Simulation summary

1. ζ-Fe2N-type Mo₂C (111)–Ba (110) interface: r²SCAN+rVV10 interfacial cleavage energy 1.95 J/m2, work of adhesion (lesser of the work of separation and twice the metal surface energy) 0.798 J/m2, contact angle θ 0 degrees, metal–substrate distance 1.82 Å